First-principles data

Task: estimate the DFT-HSE06 result for an O vacancy with added F near the interface of amorphous HfO2 on amorphous Al2O3 (5.0 Å into the amorphous Al2O3 from interface 1) (remark: one site in one model; shallow levels aren't counted).
Answer: stable charge across the gap of amorphous HfO2 1 e